Computed values

formula	symmetry	case	theory	remark	result	experiment
Hg2Zn2S3Se	P3m1	-	SevenNet-l3i5 (machine-learned potential)	-	enthalpy of formation -0.4 eV/atom	-
Ta2NbAl9	Fmmm	-	LAK	doubtful: it includes the strain energy of another functional's geometry	enthalpy of formation -0.4 eV/atom	-
Pb4SnS3Te2	I4mm	ε = +2% along [110], all other strain components zero	DFT (LDA)	-	avg. NN distance r_NN 2.889 Å; minimum distance from Pb to its nearest neighbors 2.834 Å; first-shell Pb bond distance (max.) 3.373 Å	-
Sb2CO5	Imm2	-	r2SCAN+D3(BJ)	doubtful: it includes the strain energy of another functional's geometry	enthalpy of formation -1.2 eV/atom	-
CsCl-type NiGa	-	biaxially strained by -3% in the (110) plane	DFT-PBE	-	density of states within about 0.2 eV of the Fermi energy 0.412 states/eV per atom; ⟨v_F⟩ 7.373 10⁵ m/s	-
Ce3TiO8	C2/m	-	DFT-r2SCAN	-	reciprocal of the direction-averaged inverse hole effective mass 2.491 m₀	-
ordered Mg0.5Zn0.5O	C2	-	SevenNet-l3i5 (machine-learned potential)	-	enthalpy of formation -2.0 eV/atom	-
NaBa2Fe3O6	Fmmm	-	PBE+U	-	enthalpy of formation -2.0 eV/atom	-
ZrN	P63/mmc	-1% biaxial strain in the (11-20) plane	PET-MAD-S 1.6 (machine-learned potential)	-	min. optical phonon freq. at Γ (imag. as negative) 173.3 1/cm	-
zinc-blende AlP	F-43m	biaxially strained by +1% in the (110) plane	GW (G0W0 from PBE)	-	calculated direct band gap 3.897 eV	unstrained AlP (zincblende, F-43m): smallest direct gap 3.63 eV (at zone centre, extrapolated to 0 K)
ordered Sc0.8In0.2N	I4/mmm	biaxially strained by +0.75% in the (001) plane	DFT-PBE	-	a 3.242 Å; c-axis length 22.79 Å; density 5.056 g/cm3; avg. NN distance r_NN 2.240 Å; minimum distance from Sc to its nearest neighbors 2.208 Å; first-shell Sc bond distance (max.) 2.326 Å	-
ordered Sn0.5Ge0.5O2	Pmn21	-	HSE06@PBE	-	calculated band gap 2.4 eV	-